DFT results

Pd3PtGe2 (C2/c) by mBEEF (remark: doubtful: it includes the strain energy of another functional's geometry) -> ΔE_f -0.58 eV atom⁻¹